Computed values

formula, space group, method, ΔE_f [eV atom⁻¹]
CCa2GeOs2Si, "Cm, no. 8", PET-OMat-S (machine-learned potential), -0.5
Ag2Ga2GeO6, "C2/m, no. 12", SCAN, -1.5